[DFT (r2SCAN)] IrOs (P6̄m2, hexagonal): modulus of rigidity (G) = 210 GPa, Young's modulus of elasticity = 537 GPa
[DFT (r2SCAN)] ScLuBa₂H₂O₄ (P3₁21, trigonal): formation energy = -2.69 eV per atom
[DFT (r2SCAN)] PtGaAl (R-3m): modulus of rigidity (G) = 27 GPa, Young's modulus of elasticity = 76 GPa
[r2SCAN+rVV10] Zr₂NaB₅ (R3̄m, rhombohedral): modulus of rigidity (G) = 59 GPa, Young's modulus of elasticity = 150 GPa
[DFT (PBEsol)] (112̄0)-oriented lithium niobate-type TiMgO₃ surface: surface energy per unit area = 1.43 J/m2
[r2SCAN+U] V₂Ca₄O₉ (P2₁/m, monoclinic): formation energy = -3.01 eV per atom
[DFT (r2SCAN)] (131)-oriented Pt₄Ir₄W₃Ta surface (C2/m, monoclinic): workfunction = 5.11 eV
[r2SCANh] CuNaKP (Pmma, orthorhombic): formation energy = -0.43 eV per atom
[a search for surface states (r2SCAN)] Sr₂BO₈H₄P (I4̄, tetragonal): computed energy range of the band gap covered by surface states = 1.03 eV, computed band gap narrowing due to occupied surface states = 0.53 eV, computed extent of unoccupied surface states into the band gap = 0.50 eV
[DFT (r2SCAN)] PtSiS (Pca2₁, orthorhombic): cell volume per atom = 16.3 Å^3/atom
[DFT (r2SCAN)] Sn₅Ni₂ (P4/nmm, tetragonal): magnetic moment per atom = 0.00 μB per atom
[DFT (r2SCAN)] Ti₄GaGe₂AsO₁₆ (Pmma, orthorhombic): density ρ = 5.12 g cm⁻³, formation energy with respect to competing phases = 30 meV per atom, E_coh = 5.74 eV per atom